Calculated properties

Formula; Space group; Case; Functional; Remark; Result
bixbyite indium(III) oxide; Ia3̄, #206; H–N defect pair (Hᵢ–N_{O}), total spin moment of 1 μB in the +1 charge state and 0 μB in the 0 charge state, with a metastable structure in the 0 charge state; HSE06 + one-dimensional multiphonon theory; "one charge is never the lowest (negative U); other routes probably dominate; such values missed their lab check badly, and real capture can be far faster"; "direct multiphonon electron capture cross-section at 300 K, charge state +1 6e-17 cm²; direct multiphonon electron capture cross-section at 150 K, charge state +1 1.4e-16 cm²; direct multiphonon electron capture cross-section at 450 K, charge state +1 3.4e-17 cm²; electron trapping coefficient at 300 K via direct multiphonon emission, trap charge state +1 prior to capture 1.5e-09 cm³/s; local Arrhenius activation energy of the electron-capture cross-section σ_n at about 300 K, trap charge +1 before capture -0.03 eV"
diamond-cubic germanium; Fd3̄m, #227; As-vacancy complex (V_{Ge}–As_{Ge}), total spin moment of 1 μB in the -2 charge state and 0 μB in the -3 charge state; HISS + one-dimensional multiphonon theory with HSE06 coupling; "the carrier changes its orbital on the way; other routes probably dominate; such values missed their lab check badly, and real capture can be far faster"; direct multiphonon electron capture cross-section at 300 K, charge state -2 4.5e-17 cm²
wurtzite gallium nitride; -; F–vacancy defect pair (Fᵢ–V_{Ga}), total spin moment of 2 μB in the 0 charge state and 1 μB in the -1 charge state; r²SCAN + one-dimensional multiphonon theory with HSE06 coupling; "the same atoms are lower as another defect; the spin is unsure; from an extrapolated curve; other routes probably dominate; such values missed their lab check badly, and real capture can be far faster"; hole trapping cross-section at 300 K, direct multiphonon mechanism, trap charge -1 before capture 8.2e-18 cm²
tetragonal STO; I4/mcm, #140; Cr-for-Ti substitution (Cr_{Ti}), total spin moment of 0 μB in the +2 charge state and 1 μB in the +1 charge state; r²SCAN + one-dimensional multiphonon theory with HSE06 coupling; "the same atoms are lower as another defect; depends on the cell's size; may include a distortion of the host itself; from an extrapolated curve; other routes probably dominate; such values missed their lab check badly, and real capture can be far faster"; direct multiphonon electron capture cross-section at 300 K, charge state +2 5.6e-21 cm²
sapphire (aluminum oxide); -; vacancy–La defect pair (V_{O}–La_{Al}), total spin moment of 0 μB in the +2 charge state and 1 μB in the +1 charge state, with a metastable structure in the +1 charge state; HSE06 + one-dimensional multiphonon theory; "from an extrapolated curve; other routes probably dominate; such values missed their lab check badly, and real capture can be far faster"; "direct multiphonon electron capture cross-section at 300 K, charge state +2 2.5e-21 cm²; direct multiphonon electron capture cross-section at 150 K, charge state +2 1.2e-21 cm²; direct multiphonon electron capture cross-section at 450 K, charge state +2 1.2e-20 cm²; electron trapping coefficient at 300 K via direct multiphonon emission, trap charge state +2 prior to capture 4.8e-14 cm³/s; local Arrhenius activation energy of the electron-capture cross-section σ_n at about 300 K, trap charge +2 before capture 0.07 eV"
β-silicon nitride; -; H–Mg defect pair (Hᵢ–Mg_{Si}), total spin moment of 1 μB in the -2 charge state and 0 μB in the -3 charge state; DD-r²SCAN + one-dimensional multiphonon theory with HSE06 coupling; "one charge is never the lowest (negative U); it has rearranged away from the named sites; the pair isn't bound at some charges; one vibration describes it poorly; the repulsion is overstated; depends on where the coupling is taken; such values missed their lab check badly, and real capture can be far faster"; direct multiphonon electron capture cross-section at 300 K, charge state -2 3.1e-22 cm²
4H-silicon carbide; P6₃mc, #186; H–Ga defect pair (Hᵢ–Ga_{Si}), at the k site of Si, total magnetic moment 1 μ_B for q = -1 and 0 μ_B for q = -2; HISS + one-dimensional multiphonon theory with HSE06 coupling; "one charge is never the lowest (negative U); the pair isn't bound at some charges; from an extrapolated curve; other routes probably dominate; such values missed their lab check badly, and real capture can be far faster"; hole trapping cross-section at 300 K, direct multiphonon mechanism, trap charge -2 before capture 2.9e-18 cm²
zinc-blende GaAs; F-43m; B on Ga's site next to a vacancy of As, net spin 0 μB at charge +3 and 1 μB at charge +2; DD-r²SCAN + one-dimensional multiphonon theory with HSE06 coupling; "one charge is never the lowest (negative U); such values missed their lab check badly, and real capture can be far faster"; hole trapping cross-section at 300 K, direct multiphonon mechanism, trap charge +2 before capture 2.9e-18 cm²
rutile tin dioxide; -; Al-for-Sn substitution (Al_{Sn}), total spin moment of 2 μB in the +1 charge state and 1 μB in the 0 charge state; HSE06 + one-dimensional multiphonon theory; "from an extrapolated curve; such values missed their lab check badly, and real capture can be far faster"; "hole trapping cross-section at 300 K, direct multiphonon mechanism, trap charge 0 before capture 3e-17 cm²; hole trapping cross-section at 150 K, direct multiphonon mechanism, trap charge 0 before capture 1.8e-18 cm²; hole trapping cross-section at 450 K, direct multiphonon mechanism, trap charge 0 before capture 1.1e-16 cm²; direct multiphonon rate coefficient for hole capture at T = 300 K into the defect with initial charge q = 0 3e-10 cm³/s; local Arrhenius activation energy of the cross-section for capturing a hole at charge 0, near 300 K 0.09 eV"
diamond cubic silicon; -; Si–B defect pair (Siᵢ–B_{Si}), total spin moment of 1 μB in the 0 charge state and 0 μB in the -1 charge state; DD-r²SCAN + one-dimensional multiphonon theory with HSE06 coupling; "one charge is never the lowest (negative U); such values missed their lab check badly, and real capture can be far faster"; direct multiphonon electron capture cross-section at 300 K, charge state 0 1.5e-14 cm²
magnesium oxide (MgO); Fm3̄m, #225; Co-for-Mg substitution (Co_{Mg}), total spin moment of 3 μB in the 0 charge state and 2 μB in the -1 charge state; DD-r²SCAN + one-dimensional multiphonon theory with HSE06 coupling; "other routes probably dominate; such values missed their lab check badly, and real capture can be far faster"; direct multiphonon electron capture cross-section at 300 K, charge state 0 1.1e-20 cm²
wurtzite aluminum nitride; P6₃mc, #186; nitrogen–aluminum divacancy (V_{N}–V_{Al}), total spin moment of 0 μB in the 0 charge state and 1 μB in the -1 charge state; HSE06 + one-dimensional multiphonon theory; "a lower electronic state was found; depends on where the coupling is taken; such values missed their lab check badly, and real capture can be far faster"; "direct multiphonon electron capture cross-section at 300 K, charge state 0 4.2e-20 cm²; direct multiphonon electron capture cross-section at 150 K, charge state 0 6.6e-21 cm²; direct multiphonon electron capture cross-section at 450 K, charge state 0 2.8e-19 cm²; electron trapping coefficient at 300 K via direct multiphonon emission, trap charge state 0 prior to capture 9e-13 cm³/s; local Arrhenius activation energy of the electron-capture cross-section σ_n at about 300 K, trap charge 0 before capture 0.10 eV"
anatase titanium dioxide; -; Ni-for-Ti substitution (Ni_{Ti}), total spin moment of 1 μB in the -1 charge state and 2 μB in the -2 charge state; r²SCAN + one-dimensional multiphonon theory with HSE06 coupling; "the carrier changes its orbital on the way; other routes probably dominate; depends on where the coupling is taken; such values missed their lab check badly, and real capture can be far faster"; direct multiphonon electron capture cross-section at 300 K, charge state -1 8.9e-18 cm²
rutile germania; -; Y-for-Ge substitution (Y_{Ge}), total spin moment of 2 μB in the +1 charge state and 1 μB in the 0 charge state; HISS + one-dimensional multiphonon theory with HSE06 coupling; such values missed their lab check badly, and real capture can be far faster; hole trapping cross-section at 300 K, direct multiphonon mechanism, trap charge 0 before capture 1.2e-15 cm²
B4 zinc oxide; -; P-for-O substitution (P_{O}), total spin moment of 1 μB in the 0 charge state and 0 μB in the -1 charge state; r²SCAN + one-dimensional multiphonon theory with HSE06 coupling; "other routes probably dominate; such values missed their lab check badly, and real capture can be far faster"; direct multiphonon electron capture cross-section at 300 K, charge state 0 1.1e-18 cm²
monoclinic HfO2; P21/c; C on O's site next to a vacancy of O, on the O site with 4 Hf neighbours at a mean 2.20 Å and the O site with 3 Hf neighbours at a mean 2.08 Å, net spin 0 μB at charge +2 and 1 μB at charge +1, in a metastable form at charge +1; DD-r²SCAN + one-dimensional multiphonon theory with HSE06 coupling; "it has rearranged away from the named sites; one charge is never the lowest (negative U); one vibration describes it poorly; from an extrapolated curve; near or past the s-wave limit, so it only shows fast capture; such values missed their lab check badly, and real capture can be far faster"; direct multiphonon electron capture cross-section at 300 K, charge state +2 3e-14 cm²
zircon-type hafnium silicate; -; B-for-Si substitution (B_{Si}), total spin moment of 2 μB in the +1 charge state and 1 μB in the 0 charge state; HISS + one-dimensional multiphonon theory with HSE06 coupling; "the same atoms are lower as another defect; the carrier changes its orbital on the way; from an extrapolated curve; such values missed their lab check badly, and real capture can be far faster"; hole trapping cross-section at 300 K, direct multiphonon mechanism, trap charge 0 before capture 8.1e-15 cm²
2H-MoS2; P63/mmc; Re on Mo's site, net spin 0 μB at charge +1 and 1 μB at charge 0; DD-r²SCAN + one-dimensional multiphonon theory with HSE06 coupling; "the carrier changes its orbital on the way; other routes probably dominate; such values missed their lab check badly, and real capture can be far faster"; hole trapping cross-section at 300 K, direct multiphonon mechanism, trap charge 0 before capture 3.5e-22 cm²
m-zirconium dioxide; -; Pd-for-Zr substitution (Pd_{Zr}), total spin moment of 1 μB in the -1 charge state and 0 μB in the -2 charge state, with a metastable structure in the -1 charge state; HISS + one-dimensional multiphonon theory with HSE06 coupling; "the carrier changes its orbital on the way; the host also self-traps holes; from an extrapolated curve; other routes probably dominate; such values missed their lab check badly, and real capture can be far faster"; hole trapping cross-section at 300 K, direct multiphonon mechanism, trap charge -2 before capture 1.3e-18 cm²
InGaZnO4; P2/m; Al on Zn's site next to a vacancy of Ga, with its cations ordered, net spin 1 μB at charge -1 and 0 μB at charge -2; HSE06 + one-dimensional multiphonon theory; "one charge is never the lowest (negative U); the same atoms are lower as another defect; the carrier changes its orbital on the way; from an extrapolated curve; such values missed their lab check badly, and real capture can be far faster"; "hole trapping cross-section at 300 K, direct multiphonon mechanism, trap charge -2 before capture 1.2e-14 cm²; hole trapping cross-section at 150 K, direct multiphonon mechanism, trap charge -2 before capture 1.6e-14 cm²; hole trapping cross-section at 450 K, direct multiphonon mechanism, trap charge -2 before capture 1e-14 cm²; direct multiphonon rate coefficient for hole capture at T = 300 K into the defect with initial charge q = -2 9.4e-08 cm³/s; local Arrhenius activation energy of the cross-section for capturing a hole at charge -2, near 300 K -0.01 eV"
quartz (silica); P3₂21, #154; P–B defect pair (P_{Si}–B_{Si}), total spin moment of 1 μB in the +1 charge state and 0 μB in the 0 charge state, with a metastable structure in the 0 charge state; r²SCAN + one-dimensional multiphonon theory with HSE06 coupling; "from an extrapolated curve; such values missed their lab check badly, and real capture can be far faster"; hole trapping cross-section at 300 K, direct multiphonon mechanism, trap charge 0 before capture 1.3e-15 cm²
zinc-blende GaP; F-43m; Nb on Ga's site, net spin 1 μB at charge +1 and 2 μB at charge 0; r²SCAN + one-dimensional multiphonon theory with HSE06 coupling; "other routes probably dominate; such values missed their lab check badly, and real capture can be far faster"; hole trapping cross-section at 300 K, direct multiphonon mechanism, trap charge 0 before capture 6.7e-19 cm²
A-lanthana; -; Sb-for-La substitution (Sb_{La}), total spin moment of 0 μB in the +2 charge state and 1 μB in the +1 charge state, with a metastable structure in the +1 charge state; HISS + one-dimensional multiphonon theory with HSE06 coupling; "one charge is never the lowest (negative U); one vibration describes it poorly; the host also self-traps holes; depends on where the coupling is taken; such values missed their lab check badly, and real capture can be far faster"; hole trapping cross-section at 300 K, direct multiphonon mechanism, trap charge +1 before capture 1.7e-22 cm²